Compound & Space group & Case & Theory & Remark & Result \\
\hline
rhombohedral zinc fluorotitanate (ZnTiF$_{6}$) & R$\bar{3}$ & O replacing F & r2SCAN with HSE06 band edges & - & unpaired electron number in the q = +2 state 1; unpaired electron number in the q = +1 state 2; unpaired electron number in the q = 0 state 1; unpaired electron number in the q = -1 state 0.00 \\
rhombohedral lanthanum aluminum oxide & - & F replacing O & r2SCAN with HSE06 band edges & further charges may be stable & unpaired electron number in the q = +1 state 0.00; unpaired electron number in the q = 0 state 1 \\
monoclinic strontium metavanadate (SrV$_{2}$O$_{6}$) & C2/m & interstitial O & r2SCAN with HSE06 band edges & The perfect crystal gains by a distortion that a defect or a carrier set off in another calculation, so it is probably unstable at 0 K, and these numbers are for the undistorted form & unpaired electron number in the q = +3 state 1; unpaired electron number in the q = +2 state 0.00; unpaired electron number in the q = +1 state 1; unpaired electron number in the q = 0 state 0.00; unpaired electron number in the q = -2 state 0.00 \\
orthorhombic Ga$_{3}$Al$_{2}$P$_{3}$S$_{3}$ & Pmm2 & Eu replacing Ga, site 2h at 0.5 0.17 0.49 & r2SCAN with HSE06 band edges & - & unpaired electron number in the q = 0 state 6; unpaired electron number in the q = -1 state 7 \\